DFT results

Formula; Symmetry; System; Functional; a [Å]; c lattice constant [Å]; Average bond length at the dopant site (6 nearest neighbors) [Å]; Atomic volume change ΔΩ/Ω_0 [%]
Ge6S3Se2Te; #156; substitutional Al on the Ge site (site 6 of 6), 5.56% Al-doped; PBEsol; 3.898; 19.20; 2.649; -0.230